{"compound": "bare Si(100), with buckled dimers (p(2×2))", "system": "surface Si atom (bonded to 3 Si, and to O of the adsorbate; 0.4 Å below the adsorbate-free surface's top heavy atom) beside intact adsorbed Mo(CO)6, coverage 0.85 per nm²", "method": "HSE06 ΔSCF on r2SCAN+rVV10 geometries", "remark": "its lab check passed, but had no case like this; at best metastable, as a reacted form is lower", "Si 2p3/2 core ionization energy (relative to the vacuum level of the surface with no adsorbate, calibrated using one experimental peak) [eV]": 105.41, "Si 2p3/2 CLS relative to the substrate component [eV]": 1.12}
{"compound": "SnO2 (P42/mnm) doped on the Sn site at an atomic ratio Sb/(Sb+Sn) of 4.17% (1.1×10²¹ cm⁻³)", "system": "periodic dopants in the neutral charge state, lattice vectors of the r2SCAN-relaxed undoped host, spin-orbit effects omitted", "method": "LAK on r2SCAN geometries", "remark": "not checked against measurements", "Fermi level relative to the conduction band minimum of the undoped host at the same electron concentration with a jellium background [eV]": 1.253}